Computed values

With r2SCAN+SOC, we obtain for Ca2IrRhZn4 [Amm2] a formation energy of -0.41 eV/atom.
Calculations on As substituting for S in HgIn4P4S [R3m] (1 in 4) with BEEF-vdW (remark: doubtful: it includes the strain energy of another functional's geometry) yield a substitution energy of 1.60 eV.